Simulation summary

| compound | symmetry | method | harmonic mean of the directional hole effective masses [mₑ] | G_Hill [GPa] | VRH-averaged elastic modulus E [GPa] | c11 [GPa] | c12 [GPa] |
|---|---|---|---|---|---|---|---|
| BeMgGe2As4 | I-4 | PBEsol | 0.159 | 34.60 | 88.15 | 95.00 | 48.88 |